First-principles data

- ZrCoGa2 (Cmcm), neutral Ga-on-Co antisite, 32-atom cell: GGA-PBEsol density of states within about 0.4 eV of the Fermi level 0.410 states/eV per atom
- Ni6Ge2Si (P-62m), Cu substituting for Ni (13-fold site), 1 in 18: HSEsol density of states within about 0.4 eV of the Fermi level 0.189 states/eV per atom
- delta-molybdenum mononitride (P6_3mc): vdW-DF3-opt2 density of states within about 0.4 eV of the Fermi level 0.389 states/eV per atom
- ScHfIrRh (F-43m): SOGGA density of states within about 0.4 eV of the Fermi level 0.632 states/eV per atom
- Zr6IrTeSe (P-62c): DFT-LDA density of states within about 0.4 eV of the Fermi level 0.732 states/eV per atom
- D019 Fe3Sn (P63/mmc), Cd substituting for Fe, 1 in 18: HISS (remark: doubtful: the cells may be in different spin or electronic states, so their differences needn't come from the stated change) density of states within about 0.4 eV of the Fermi level 0.219 states/eV per atom, spin polarisation near the Fermi level -9.25 %, net spin moment of the cell 49.95 μB, largest spin moment on one atom 3.194 μB
- YScAgCu (P4mm): GGA-PBEsol density of states within about 0.4 eV of the Fermi level 0.842 states/eV per atom
- Sc2Rh5GaB2 (P4/mbm), neutral Ga-on-Rh antisite (GaRh) (14-fold site), cell size N_atoms = 40: GGA-PBEsol density of states within about 0.4 eV of the Fermi level 0.327 states/eV per atom